DFT results

[rev-vdW-DF2] TaMo2Te6 (P-6m2): ΔHf = -0.25 eV per atom
[r2SCAN+SOC] cesium lutetium telluride CsLuTe2 (P6_3/mmc): ΔHf = -1.57 eV per atom
[DFT-r2SCAN] GaAl5As4Sb2 (P3m1): ΔHf = -0.43 eV per atom
[rev-vdW-DF2] CuGaAs2Se6 (P-31c): ΔHf = -0.06 eV per atom
[DFT-HSE06] Zr-Ag-Pt-Sn compound Zr4Ag3Pt5Sn4 (P-43m) (remark: doubtful: it includes the strain energy of another functional's geometry): ΔHf = -0.67 eV per atom
[RPA@PBEsol] AlB2-type CrB2 (remark: doubtful: it includes the strain energy of another functional's geometry): ΔHf = -0.32 eV per atom; vs measured: formation enthalpy = -30 kcal/mol (298 K)
[GAM] VSn2S4Se2 (Cm), in the ferromagnetic phase (remark: doubtful: it includes the strain energy of another functional's geometry): ΔHf = -0.20 eV per atom
[DFT-r2SCAN] Mn-Cu compound MnCu2 (P2_1/m) (remark: doubtful: it includes the strain energy of another functional's geometry): ΔHf = -0.03 eV per atom
[DFT-HSE06] Ti-Ta-Mn compound Ti3TaMn4 (Fmmm) (remark: doubtful: it includes the strain energy of another functional's geometry): ΔHf = 0.54 eV per atom
[DFT-PBEsol] scandium tungsten boride ScWB2 (Amm2): ΔHf = -0.59 eV per atom
[DFT-PBEsol] Ca2OF2 (P-3m1): ΔHf = -3.55 eV per atom
[DFT-HSE06] LuCoGe3 (I4mm): ΔHf = -0.34 eV per atom
[DFT-r2SCAN] PdGa2Br4Cl2 (I4/mmm): ΔHf = -0.56 eV per atom
[DFT (LDA)] Rb3TaSeTe3 (R3m) (remark: doubtful: it includes the strain energy of another functional's geometry): ΔHf = -0.82 eV per atom
[RPA@r2SCAN] CrOF2 (P4/mmm) (remark: not the ground state): ΔHf = -2.23 eV per atom
[DFT-PBEsol] Ba-Cu-Zn compound Ba5CuZn4 (P4/mmm): ΔHf = -0.07 eV per atom
[TM] Sc-Cr-Ag compound Sc2CrAg (P4/mmm) (remark: doubtful: it includes the strain energy of another functional's geometry): ΔHf = 0.05 eV per atom
[DFT-PBEsol] NaLiRaSnTe4 (I-4): ΔHf = -0.85 eV per atom
[PET-OMAD-S (machine-learned potential)] tin mercury zinc sulfide SnHg2Zn2S5 (C222_1): ΔHf = -0.40 eV per atom
[DFT-r2SCAN] NbSnSi6C4Ge4 (Amm2): ΔHf = 0.30 eV per atom
[vdW-DF2] strontium copper tin oxide SrCu3Sn4O12 (Im-3): ΔHf = -1.64 eV per atom
[rev-vdW-DF2] GeSnSeTe (P63mc): ΔHf = -0.10 eV per atom
[DFT-HSE06] Co-Cu compound CoCu5 (P2/m) (remark: doubtful: it includes the strain energy of another functional's geometry): ΔHf = 0.06 eV per atom
[DFT-PBEsol] Fe-Ir compound Fe5Ir (Amm2) (remark: doubtful): ΔHf = -0.03 eV per atom
[DFT (LDA)] BaSr2Zn4 (Immm) (remark: doubtful: it includes the strain energy of another functional's geometry): ΔHf = -0.04 eV per atom
[optB88-vdW] Ca-Cu-Al-Pb compound Ca2Cu3AlPb4 (P-4m2) (remark: doubtful: it includes the strain energy of another functional's geometry): ΔHf = -0.07 eV per atom
[MS1] barium strontium zirconium sulfide BaSrZrS4 (P2_1/m) (remark: doubtful: it includes the strain energy of another functional's geometry): ΔHf = -2.00 eV per atom
[PET-MAD-S 1.6 (machine-learned potential)] CuIn3As2Se2 (P-4m2): ΔHf = -0.46 eV per atom
[PET-OMAD-S (machine-learned potential)] hafnium vanadium nitride Hf3VN (C2/m): ΔHf = -0.66 eV per atom
[DFT-r2SCAN] Mn2GeSe4 (I-42m) (remark: doubtful: it relaxed to a cell whose proportions differ from the given one's by over 8%): ΔHf = -0.68 eV per atom
[PET-OMat-S (machine-learned potential)] VNi2Ge (I4/mmm): ΔHf = -0.24 eV per atom
[PET-MAD-S 1.6 (machine-learned potential)] C13P2 (R-3m): ΔHf = 0.79 eV per atom